Within HSE06, TiTaC2 (P-3m1) (remark: doubtful: it includes the strain energy of another functional's geometry) is found to have a heat of formation of -0.89 eV/atom.
ordered Hf0.5Zr0.5Ag (P4mm) was studied in r²SCAN, where its lattice parameter a equals 3.455 angstrom, its lattice constant c equals 6.585 angstrom, its volumetric mass density equals 10.25 g cm⁻³, its mean NN distance equals 2.893 angstrom and its shortest interatomic distance d_min equals 2.866 angstrom.
InGa2AlP4 (Pmm2) was studied in M08-SO, where its calculated max. energy gap near EF equals 3.822 eV and its calculated HOMO-LUMO gap equals 3.822 eV.
A 2D sheet of SiTe (C2) (3-layer-thick film) was studied in LDA, where its ionization potential equals 4.12 eV.
Within BEEF-vdW, a 2D sheet of Hf2TaSSe5 is found to have a density of electronic states g(E) within roughly 0.4 eV on either side of the Fermi level of 0.353 states/eV per atom.
Neutral interstitial rhodium (Rh_i) in Sr3Rh2Cu (R-3c) (24-atom supercell) was studied in r²SCAN, where its density of electronic states g(E) within roughly 0.4 eV on either side of the Fermi level equals 0.692 states/eV per atom.
the Ti3PdNi2(110) surface (P4/mmm) (7.9 Å slab) was studied in rMS-RPBEl, where its work function equals 3.89 eV.
Within r²SCAN, La2AgIn3 (P3m1) is found to have a heat of formation of -0.63 eV/atom.